Computed values

cubic boron nitride, +3% strain along [111], no Poisson relaxation; DFT-PBEsol; computed bandgap energy: 4.20 eV [lab value: unstrained BN (zincblende, F-43m): band gap = 6.4 eV (300 K)]
KEuAg2As2 (space group #164); DFT-PBEsol; E_form: -0.56 eV atom⁻¹
NbMoS3Se (space group #156), at 0.5 GPa; DFT (LDA); N(E) within ~0.2 eV of EF: 0.457 states/eV per atom
CdHgSSe (space group #156); DFT (LDA); arithmetic mean of the Voigt and Reuss shear moduli: 13.30 GPa; Hill-averaged Young's modulus: 37.53 GPa; second-order elastic constant C11: 88.61 GPa; second-order elastic constant C12: 65.32 GPa; second-order elastic constant C13: 56.04 GPa; second-order elastic constant C33: 98.95 GPa
Pb2HfSnO6 (space group #25); DFT-PBEsol (remark: doubtful); directional harmonic mean hole mass ⟨1/mh*⟩⁻¹: 0.922 m_e
TiSi7C8 (space group #156); PET-MAD-S 1.6 (machine-learned potential); E_form: -0.31 eV atom⁻¹
PbCo2ZrO6 (space group #123); DFT-PBEsol; E_form: -1.58 eV atom⁻¹
FeCo4 (space group #139), ε_[100] = +1%, uniaxial; MACE-MPA-0 (machine-learned potential); E_strain: 0.443 meV/atom; longitudinal stress in uniaxial tension (+) or compression (−): 1.252 GPa